Hf3GeC2 (space group P6_3/mmc) was studied in r²SCAN, where its resistivity at 300 K equals 18.4 μΩ cm.

Within GGA-PBEsol, Nb3HfC4 (space group C2/m) is found to have a resistivity at 300 K of 21.9 μΩ cm.

Ga3Pd4Na2 (space group Cmce) was studied in r²SCAN, where its resistivity at 300 K equals 26.9 μΩ cm.

Within r²SCAN, Nd3Ba2Te6 (space group C2/m) is found to have a resistivity at 300 K of 52.0 μΩ cm.

Within GGA-PBEsol, Nb5N6 (space group P6_3/mcm) is found to have a resistivity at 300 K of 106.1 μΩ cm.

Within r²SCAN, La7Ni16 (space group I-42m) is found to have a resistivity at 300 K of 164.9 μΩ cm.

Ho4Ir7Ge6 (space group Im-3m) was studied in r²SCAN, where its resistivity at 300 K equals 41.6 μΩ cm.

Within r²SCAN, Ga9Rh2Sc3 (space group Immm) is found to have a resistivity at 300 K of 42.8 μΩ cm.

Hf4Sc3N8 (space group C2/m) was studied in r²SCAN, where its resistivity at 300 K equals 21.6 μΩ cm.

Within GGA-PBEsol, rammelsbergite (NiAs2) (space group Pnnm) is found to have a resistivity at 300 K of 16.0 μΩ cm.

SnHf2C MAX phase (space group P6_3/mmc) was studied in r²SCAN, where its resistivity at 300 K equals 15.5 μΩ cm.

NiTh2C2 (space group I4/mmm) was studied in r²SCAN, where its resistivity at 300 K equals 28.3 μΩ cm.

Hf3TiIn2C2 (space group P3m1) was studied in r²SCAN, where its resistivity at 300 K equals 12.7 μΩ cm.

Within r²SCAN, Mo3W4 (space group I4/mmm) is found to have a resistivity at 300 K of 6.3 μΩ cm.

V2TiC3 (space group P-3m1) was studied in GGA-PBEsol, where its resistivity at 300 K equals 37.1 μΩ cm.

Within r²SCAN, Pd7Se4 (space group P2_12_12) is found to have a resistivity at 300 K of 92.7 μΩ cm.

Within r²SCAN, Ba3NaO2 (space group P2_1/m) (remark: relaxed again into space group Cmcm) is found to have a resistivity at 300 K of 80.3 μΩ cm.

Within r²SCAN, WC-type MoC is found to have a resistivity at 300 K of 8.4 μΩ cm. Experiment gives MoC (fcc, Fm-3m) a resistivity of 49 μΩ cm.

Within r²SCAN, Al9Ni4Ho11 (space group Cmmm) is found to have a resistivity at 300 K of 54.4 μΩ cm.

Al4PtNi3 (space group P4/mmm) was studied in r²SCAN, where its resistivity at 300 K equals 11.4 μΩ cm.

Ti2Hf2C3 (space group C2/m) was studied in r²SCAN, where its resistivity at 300 K equals 20.6 μΩ cm.

Within r²SCAN, AlPtHo (space group Pnma) is found to have a resistivity at 300 K of 31.2 μΩ cm.

LaSnO (space group P4/nmm) was studied in r²SCAN, where its resistivity at 300 K equals 45.1 μΩ cm.

Within GGA-PBEsol, NiAs-type ScTe (space group P6_3/mmc) is found to have a resistivity at 300 K of 45.4 μΩ cm.

Zr3InN2 (space group P6_3/mmc) was studied in r²SCAN, where its resistivity at 300 K equals 89.8 μΩ cm.

Within r²SCAN, InAg3Sr2 (space group Cm) is found to have a resistivity at 300 K of 44.2 μΩ cm.

η-Hf3N2 was studied in r²SCAN, where its resistivity at 300 K equals 29.3 μΩ cm.

Within r²SCAN, TaSc4N5 (space group C2/m) is found to have a resistivity at 300 K of 19.0 μΩ cm.

In2CdSc (space group P4/mmm) was studied in GGA-PBEsol, where its resistivity at 300 K equals 9.8 μΩ cm.

Within r²SCAN, Y3As2Te (space group C2/m) is found to have a resistivity at 300 K of 21.4 μΩ cm.

Within r²SCAN, AlZr4N2 (space group Cmcm) is found to have a resistivity at 300 K of 37.9 μΩ cm.

Within GGA-PBEsol, Al2Nb3TiC2 (space group P3m1) is found to have a resistivity at 300 K of 24.5 μΩ cm.